DFT results

[r²SCAN+rVV10] BaBiIn2 (Cmcm): magnetic moment per atom = 0.00 Bohr magnetons per atom
[HSE06+D3] GaIn2Se3Si (P-3m1): magnetic moment per atom = 0.00 Bohr magnetons per atom
[r2SCAN] ScRh(BO3)2 (R-3): magnetic moment per atom = 0.00 Bohr magnetons per atom
[r²SCAN+rVV10] PbPo2Sn2Te (I4/mmm): magnetic moment per atom = 0.00 Bohr magnetons per atom
[r2SCAN] Mo3Re5Zr4 (P-6m2): magnetic moment per atom = 0.00 Bohr magnetons per atom
[HSE06] Ge2HfLu4O12 (Pmmn): magnetic moment per atom = 0.00 Bohr magnetons per atom
[r²SCAN+U] AuFeO2 (P42/mcm): magnetic moment per atom = 0.00 Bohr magnetons per atom
[r2SCAN] La7O24Ti8 (R32) (remark: the magnetic order is undecided): magnetic moment per atom = 0.13 Bohr magnetons per atom
[r2SCAN] antiperovskite potassium auride oxide: magnetic moment per atom = 0.00 Bohr magnetons per atom
[r²SCAN+U] CrHfO6Sb (P42nm): magnetic moment per atom = 0.00 Bohr magnetons per atom
[r2SCAN] InN3Y3 (P4/mmm): magnetic moment per atom = 0.00 Bohr magnetons per atom
[r2SCAN] MgRu5Sc4 (P4/mmm) (remark: the magnetic order is undecided): magnetic moment per atom = 0.06 Bohr magnetons per atom
[r2SCAN] CoMn2 (P-3m1): magnetic moment per atom = 0.00 Bohr magnetons per atom
[r2SCAN] AlCu2GaSe5Zn (P1): magnetic moment per atom = 0.00 Bohr magnetons per atom
[r²SCAN+rVV10] RuSeZr (F-43m): magnetic moment per atom = 0.00 Bohr magnetons per atom
[r²SCAN+rVV10] AlB2-type VB2 (P6/mmm): magnetic moment per atom = 0.00 Bohr magnetons per atom
[r2SCAN] H3Li2Rh (Immm): magnetic moment per atom = 0.00 Bohr magnetons per atom
[r2SCAN] GeHf3O16Ti4 (P2/c): magnetic moment per atom = 0.00 Bohr magnetons per atom
[PBEsol] P2S4SrY5 (P-3m1): magnetic moment per atom = 0.00 Bohr magnetons per atom
[r2SCAN] ordered PtHg0.2Zn0.8 (P4/m): magnetic moment per atom = 0.00 Bohr magnetons per atom
[r2SCAN] C10Cs6K4Pd3Pt2 (C2/m): magnetic moment per atom = 0.00 Bohr magnetons per atom
[r2SCAN] GeTa3 (Cmcm): magnetic moment per atom = 0.00 Bohr magnetons per atom
[PBE0] AsEr2O12TlW2 (C2/c) (remark: 4f moments left out): magnetic moment per atom = 0.00 Bohr magnetons per atom
[r²SCAN+rVV10] GeTe4 (I-42d): magnetic moment per atom = 0.00 Bohr magnetons per atom
[r²SCAN+rVV10] As4In2MgSn (I-42m): magnetic moment per atom = 0.00 Bohr magnetons per atom
[r2SCAN] FePdSe (P4/nmm): magnetic moment per atom = 0.00 Bohr magnetons per atom
[r²SCAN+U] BeV2O4 (I41/a): magnetic moment per atom = 0.00 Bohr magnetons per atom
[r2SCAN] Mg5P4Sr (P-3m1): magnetic moment per atom = 0.00 Bohr magnetons per atom
[HSE06+D3] BrIInRb (Pnma): magnetic moment per atom = 0.00 Bohr magnetons per atom
[r2SCAN] Na4Li8Sn3Sb (Pm-3m): magnetic moment per atom = 0.00 Bohr magnetons per atom
[MS2] CuPtY (Pnma): magnetic moment per atom = 0.00 Bohr magnetons per atom
[r2SCAN] Be2NiO3 (P-4m2): magnetic moment per atom = 0.00 Bohr magnetons per atom